First-principles data

Formula & System & Theory & Remark & E_rem, lowest value among the sites found, any ligands sourced from the surface [eV] \\
\hline
H-terminated 4H-SiC(0001) (one H per top Si) with 6.1 H per nm² replaced by Cl & removal of one surface atom as SiCl4(g), lateral cell area of 0.98 nm² & RPBE//r²SCAN+rVV10 & not checked against measurements; an upper bound; on the hexagonally stacked one of this polytype's two terraces & 6.85 \\
Ge(110), with one H on each top Ge atom, after adsorbing 2.2 HCl per nm² & removal of one surface atom as GeH3(g), 1.36 nm² cell & HSE06//r²SCAN+rVV10 & not checked against measurements; a rebuilt layer, which a real surface needn't reach; an upper bound & 2.84 \\
partially I-substituted Si(110):H (one H per top Si atom, 7.2 H nm⁻² exchanged for I) & removal of one surface atom as SiI4(g), lateral cell area of 1.25 nm² & rev-vdW-DF2//r²SCAN+rVV10 & not checked against measurements; a rebuilt layer, which a real surface needn't reach; an upper bound & 4.50 \\
diamond(111), with one H on each top C atom, after replacing 4.6 H per nm² by F & removal of one surface atom as CF(g), lateral cell area of 0.88 nm² & RPBE//r²SCAN+rVV10 & not checked against measurements; an upper bound & 8.85 \\